formula, symmetry, case, theory, calculated band gap E_g [eV], expt.
C10H10Cl4N2Pt, "C2/m, No. 12", -, evGW0@r2SCAN, 3.16, -
dizinc titanate, "I4/mmm, No. 139", -, HLE16, 1.63, "Zn2TiO4 (cubic inverse spinel, Fd-3m): optical gap = 3.44 eV (direct Tauc plot, phase assigned within multiphase powder, diffuse reflectance Tauc plot)"
Li2Ba2BiSb, "Imma, No. 74", -1% biaxial strain in the (001) plane, GW (G0W0 from r2SCAN), 0.74, -
RbK2Cu3P2, "R-3m, No. 166", -, mBJ, 1.75, -
Ta6FeC3S6, "C2/m, No. 12", -, MS0, 0.00, -
Pb3SnS4, C2/c, "-1.5% uniaxial strain along [001], other dimensions held", r2SCAN, 0.19, -
BaVAsO6, P312, -, LC-ωPBE, 8.33, -
CaTe2O5, C2/c, -, r2SCAN, 3.54, -
Mg2Ir3Ga, "R-3m, No. 166", on the lattice of Mg2Co3Ga, HSE06, 0.00, -
SbNS2F6, C2/m, at 1 GPa, HSE06+D3, 3.58, -
Mg2Sc6O, "Fm-3m, No. 225", -, HSE06, 0.00, -
Cs2AlInC4O12, "P-1, No. 2", -, GW (G0W0 from HSE06), 7.40, -
PbTaNO2, Imma, on the lattice of BaTaNO2, mBJ, 1.71, -
Sr2MgGeN, "P21/m, No. 11", -, r2SCAN, 0.00, -
FePt2Ga, "P4/mmm, No. 123", -, HSE06, 0.00, -
InCu5Sn2, "Pmm2, No. 25", -, r2SCAN, 0.00, -